{"formula": "Na2CoGaO4(010)", "sg": "No. 12", "case": "7.3 Å film", "xc": "GGA-PBEsol", "IP [eV]": 3.4}